First-principles data

rev-vdW-DF2 predicts that CH2CCCCH on Mo(110) has a shortest C–Mo bond length between adsorbate and surface of 2.16 Å, a longest intra-adsorbate C-H bond length of 1.10 Å and a longest C–C bond in the adsorbed species of 1.43 Å.